Q: What does r2SCAN+rVV10 give for the reaction Si2H6(g) → SiH3* + SiH3* (dissociative adsorption; SiH3 goes to the Ga atom and SiH3 to the N atom) at two bonded surface atoms (bare Ga and bare N) on clean GaN (10-10) facet (surface cell area 1.32 nm²)?
A: The bond distance of the new Si-Ga bond in the product state is 2.40 Å and the bond distance of the new Si-N bond in the product state is 1.73 Å.